First-principles data

| Formula | Symmetry | Case | Functional | Remark | Result |
|---|---|---|---|---|---|
| otherwise H-saturated Si(001)(2×1) containing SB steps without rebonding | - | reaction Si2H6(g) → SiH3* + SiH3* (dissociative adsorption) at two neighbouring atoms of a step's edge (bare Si and bare Si), 4.73 nm² surface cell | transition-state theory on HSE06-D3(BJ)//r2SCAN+rVV10 | r2SCAN+rVV10 missed its lab check on barriers; a spin crossing wasn't calculated; its electronic state is in doubt | log10 of the rate constant of crossing the barrier in s⁻¹ (from the adsorbed state, 800 °C) 8.6; log10 of the rate constant of crossing the barrier in s⁻¹ (from the adsorbed state, 1000 °C) 9.1 |
| WSi$_2$ | I4/mmm | gold dopant on a silicon site, rich limits from the elemental reference phases or the onset of spontaneous vacancy formation, neglecting secondary compound phases | optB86b-vdW on r2SCAN geometries | not checked against measurements; may not be converged with the cell's size | solution energy (W-rich, Au from bulk Au) 1.92 eV; solution energy (Si-rich, Au from bulk Au) 2.38 eV |
| step from cyclo[C(CHC)CHCHCHCHCH]* and O* (initial state) to cyclo[C(CC)CHCHCHCHCH]* and OH* (final state) on the Mo(111) facet | - | - | rev-vdW-DF2 | this method missed its lab check | activation barrier from the separately adsorbed reactants 1.55 eV |
| bare W(110) surface | - | reaction Hf(NEtMe)4 → Hf(NEtMe)3* + NEtMe* (Hf(NEtMe)4 = tetrakis(ethylmethylamido)hafnium) at a full inhibitor layer of 3-hexyne (bound by hexyne → C6H9* + ½ H2; 3.4 per nm²), surface cell area 1.48 nm², p = 10 Pa | transition-state theory on rev-vdW-DF2//r2SCAN+rVV10 | not checked against measurements; from a constrained structure, not a true saddle; the final products' energy is unknown; with estimated vibrations | log10 of the net rate per site in s⁻¹, ignoring competing reactions (150 °C) -67.3; log10 of the net rate per site in s⁻¹, ignoring competing reactions (250 °C) -55.8; log10 of the net rate per site in s⁻¹, ignoring competing reactions (350 °C) -47.9 |
| gas-phase reaction Nb(NtBu)H3 → Nb(NtBu)H2 + H | - | - | ωB97M-V//PBE0-D3(BJ) | not checked against measurements | bond dissociation enthalpy at 298 K 298.3 kJ/mol; Gibbs energy of reaction at 298 K and 1 bar 261 kJ/mol; Gibbs energy of reaction at 500 K and 1 bar 234 kJ/mol; Gibbs energy of reaction at 700 K and 1 bar 207 kJ/mol |
| indium gallium oxide (amorphous, 1 In per 2 Ga) | - | In atom (neighbours O at 2.12, 2.15, 2.16 and 2.26 Å; H at 1.77 Å; nearest metal Ga at 2.99 Å; 1.77 Å from the defect) at interstitial H (charge -1; as H on metal; nearest metals In at 1.8 Å, Ga at 1.9 Å, Ga at 3.2 Å, In at 3.3 Å and Ga at 3.7 Å) | r²SCAN | not checked against measurements; a learned potential made the glass; usually not the lowest form at this charge; without the cell's charged background, about 0.2 eV higher per unit of positive charge; with the core hole its sign may differ | initial-state In 1s binding-energy shift (relative to its element's mean in the defect-free film) -0.22 eV; initial-state In 1s binding-energy shift (relative to the same atom without the defect) -0.33 eV |
| La-doped polar orthorhombic Hf$_{0.5}$Zr$_{0.5}$O$_2$ (Pca2₁) with La on 12.5% of cation sites and charge-compensating vacancies on 3.12% of O sites | - | stress-free, one Hf$_{14}$Zr$_{14}$La$_4$O$_{62}$ SQS, most favourable unconstrained ferroelectric reversal path identified in a cell of 32 f.u. | HSE06 on r2SCAN+rVV10 geometries | - | calculated band gap (at the transition state) 4.99 eV |
| gas-phase dissociative electron attachment e⁻ + Ir(acac)(chd) → Ir(chd) + acac⁻ | - | acac: acetylacetonato, chd: 1,3-cyclohexadiene | ωB97M-V//ωB97X-D3(BJ) | not checked against measurements | thermochemical threshold energy at 0 K 2.52 eV |
| the gas-phase reaction SiMe3(NEt2) → SiHMe3 + EtN=CHMe | - | - | CCSD(T)//PBE0-D3(BJ) | not checked against measurements | reaction enthalpy at 298 K 126.2 kJ/mol |
| gaseous NbEtCl4 | - | name: tetrachloro(ethyl)niobium | binary-encounter-Bethe (BEB) theory on Hartree-Fock orbitals with an ωB97M-V threshold | not checked against measurements; Hartree-Fock's electronic state may differ from DFT's | total electron-impact ionization cross section at 12 eV 0.230 Å²; total electron-impact ionization cross section at 15 eV 1.92 Å²; total electron-impact ionization cross section at 20 eV 7.02 Å²; total electron-impact ionization cross section at 30 eV 14.0 Å²; total electron-impact ionization cross section at 50 eV 19.7 Å²; total electron-impact ionization cross section at 70 eV 20.9 Å² |
| a-InGaZnO (In:Ga:Zn = 4:1:1) | - | In atom (bonded to 5 O; to 6 O without the defect; 2.45 Å from the defect) at interstitial H (charge -1; as a hydroxyl; nearest metals Ga at 2.3 Å, In at 2.4 Å, In at 2.6 Å, Zn at 2.7 Å and In at 2.7 Å) | r²SCAN | such values missed their lab check, which had only other elements; a learned potential made the glass; metals trap two of the electrons, and in HSE06 such forms are almost never as stable as charge +1 | quadrupole coupling C_Q of ¹¹⁵In 139 MHz; field-gradient asymmetry η 0.33 |
| the gas-phase dissociative electron attachment e⁻ + SiH(NH2)2 → SiH(NH2) + NH2⁻ | - | - | B2GP-PLYP-D3(BJ)//ωB97X-D3(BJ) | not checked against measurements | thermochemical threshold energy at 0 K 2.16 eV |